Compound & Symmetry & Functional & Result \\
\hline
FeRh6Ir5 & No. 71 & DFT (r2SCAN) & worst-axis resistivity scaling figure of merit ρ0 × λ 11.8 ×10⁻¹⁶ Ω m² \\
Rh4Sn3Bi & Pm & DFT (r2SCAN) & average Rh Bader charge -0.63 e; average Sn Bader charge 0.67 e; average Bi Bader charge 0.49 e \\
BaCuZn2F8 & No. 2 & r²SCAN+U & average Ba Bader charge 1.75 e; average Cu Bader charge 1.46 e; average Zn Bader charge 1.49 e; average F Bader charge -0.78 e \\
Bi2FeIrO8 & No. 65 & r²SCAN+U & total magnetic moment per atom 0.27 μ_B/atom \\
In5Bi3 & No. 140 & r²SCAN+rVV10 & interband imaginary permittivity ε″ at 0.5 eV 187; interband imaginary permittivity ε″ at 0.75 eV 146; interband imaginary permittivity ε″ at 1 eV 101; interband imaginary permittivity ε″ at 1.25 eV 71; interband imaginary permittivity ε″ at 1.5 eV 54; interband imaginary permittivity ε″ at 2 eV 26 \\
Ca3Pt4Zn4 & No. 71 & DFT (r2SCAN) & Pt–Zn nearest-neighbor distance 2.55 angstrom; Ca–Pt nearest-neighbor distance 3.01 angstrom \\
CeTiGe & No. 139 & DFT (r2SCAN) & worst-axis resistivity scaling figure of merit ρ0 × λ 119 ×10⁻¹⁶ Ω m²; current spin polarisation P 21 % \\
Hf3Pd4Sb4 & No. 6 & DFT (r2SCAN) & average Hf Bader charge 1.61 e; average Pd Bader charge -0.68 e; average Sb Bader charge -0.53 e \\
ZnFeF5 & P21/c & r²SCAN+U & stiffness matrix element C46 -3.4 GPa \\
C4H6ON2S2 & No. 2 & r²SCAN+rVV10 & calculated Eg^dir 2.99 eV \\
BiSc6Se4 & No. 63 & DFT (r2SCAN) & free-carrier plasma frequency 2.13 eV; root-mean-square Fermi velocity 2.32 ×10⁵ m/s; figure of merit ρ0λ 27.1 ×10⁻¹⁶ Ω m²; ωp,min 1.90 eV; max. plasma freq. 2.25 eV; ρλ along the most favorable axis 23.3 ×10⁻¹⁶ Ω m² \\
GeSi2As3 & No. 12 & r²SCAN+rVV10 & K0 33 GPa \\
LiAc2CoO6 & No. 139 & r²SCAN+U & heat of formation -2.59 eV per atom \\
Cs2MgCdBi2 & No. 115 & r²SCAN+rVV10 & basal-plane hole effective mass 0.28 mₑ; hole effective mass along c 2.6 mₑ \\
Sr2ZnGa7 & P-4m2 & DFT (r2SCAN) & principal EFG component Vzz at the Sr site 2.14 ×10²¹ V/m²; Sr-site field-gradient asymmetry parameter 0.57; Sr quadrupolar coupling magnitude 15.8 MHz; maximum strontium nuclear quadrupole resonance (NQR) frequency 2.56 MHz; principal EFG component Vzz at the Zn site -4.40 ×10²¹ V/m²; Zn-site field-gradient asymmetry parameter 0.00 \\
Sr4La2Bi3O2 & I4/mmm & r²SCAN+rVV10 & unscreened Drude plasma frequency ħω_p 2.03 eV; lowest bare plasma energy over all polarisations 0.19 eV; lowest plasmon frequency 0.85 eV; spectral width of the transmission window above the plasmon 0.12 eV; absorptance averaged over the solar spectrum in the opaque limit 70 %; luminous transmittance of a 10 nm thick film 45 % \\
double perovskite Ca2FeTaO6 & - & r²SCAN+U & maximum integrated spin magnetization within an atomic sphere 4.03 μ_B; ΔE (lowest non-altermagnetic order minus lowest altermagnetic order) -12 meV per magnetic atom \\
BaTaSe3 & No. 194 & hybrid DFT (HSE06) & calculated Eg (with SOC) 0.00 eV \\
Ba2YTaS6 & Fm-3m & r²SCAN+rVV10 & calculated Eg^dir 0.81 eV; calculated Eg (with SOC) 0.73 eV \\
V4FeRh4 & I4/mmm & DFT (r2SCAN) & V–Fe nearest-neighbor distance 2.59 angstrom; V–Rh nearest-neighbor distance 2.62 angstrom \\
C15H22O3 & No. 1 & hybrid DFT (HSE06) & calculated Eg^dir 4.92 eV; calculated Eg (with SOC) 4.88 eV \\
Zr3Co2Ru & No. 65 & DFT (r2SCAN) & interband imaginary permittivity ε″ at 3 eV 20; interband imaginary permittivity ε″ at 5 eV 13 \\
CeCoOs & No. 74 & DFT (r2SCAN) & DOS at the Fermi level 1.07 per eV per atom \\
AgBi2RhO6 & No. 146 & DFT (r2SCAN) & me* 0.81 mₑ \\